Simulation summary

With DFT-r2SCAN, we obtain for orthorhombic Ni$_8$Ir$_{18}$Sn(011) in Immm (without spin polarization) a surface formation energy of 2.08 J m-2.

With r2SCAN+rVV10, we obtain for tetragonal LiGaS$_2$(101) in I-42d a surface formation energy of 0.73 J m-2.

With DFT-r2SCAN, we obtain for the (201) surface of Sm2BeGa2O7 in P-421m a surface formation energy of 1.37 J m-2.

Calculations on rhombohedral Ga$_{13}$Al$_{14}$Ge$_2$As$_{27}$(10-17) in R3 with DFT-r2SCAN (remark: may be polar) yield a surface formation energy of 1.00 J m-2.